At the GGA-PBEsol level, adsorbed atomic N on the (110) surface of RuAl (Pm-3m) (unreconstructed, with the step along [1-11], on the vicinal (5 4 -1) surface with terraces 10.9 Å wide, one N per 10.3 Å of step, with N at the step, bonded to 1 Ru of the terrace, 1 Ru of the step's edge, 1 Ru of the step's foot and 1 Al of the step's foot) (remark: not checked against measurements) shows an E − E(most stable terrace site) of -0.25 eV.
According to GGA-PBEsol, adsorbed atomic P on the (111) surface of Cu (Fm-3m) (unreconstructed, with the B step (close-packed, with a triangular microfacet), on the vicinal (332) surface with terraces 11.7 Å wide, one P per 7.6 Å of step, with P in the terrace's middle, in an hcp hollow, bonded to 3 Cu of the terrace) (remark: not checked against measurements) has an E − E(most stable terrace site) of 0.03 eV.